Computed values

We ran rev-vdW-DF2 on CNH adsorbed on Co(0001) and found that its shortest C–Co bond length between adsorbate and surface is 1.92 Å, its C–N bond length in the adsorbate is 1.25 Å and its N–H bond length in the adsorbate is 1.02 Å.